Calculated properties

r2SCAN gives Pt-site Pd in Ba-Pt-Ni compound Ba₆PtNi (P3̄1c, no. 163) (1/4 substitution) a substitution energy of 0.85 eV.
HISS+SOC predicts that Ca5Ga2N4 (Cmce) has a calculated band-gap energy of 0.00 eV.
PBEsol gives WRhPt (I4mm) a lowest Γ-point phonon frequency excluding acoustic modes (imaginary reported as negative) of 113.6 cm^-1.
TM gives the Ti-W compound Ti₃W (Cmcm, no. 63) an electronic density of states near the Fermi level (within about 0.2 eV) of 1.520 states/eV per atom.
r2SCAN+D3(BJ)-ATM predicts that the (001) surface plane of ScCu₂Si (scandium copper silicide) (Cmcm, no. 63) (6.3 Å slab) has an electron work function of 3.89 eV.
r2SCAN gives the (110) surface of Ti5CrRh4 (P4/mmm) (6.3 Å film) (remark: doubtful) a surface energy per unit area of 1.95 J/m2.
r2SCAN gives the (101) surface plane of Ti-Mn-Cu compound Ti₅Mn₄Cu (P4/mmm, no. 123) (11.6 Å slab) (remark: doubtful) a net magnetization of 0.41 μB/atom.
HISS predicts that Ti₅V₃N₂ (titanium vanadium nitride) (I4/mmm, no. 139) (remark: doubtful: the cell and its end members may not have kept one structure) has an energy of mixing ΔE_mix (reference states: Ti₄N and V₄N, both in space group Pm3̄m) of -72.46 meV atom⁻¹.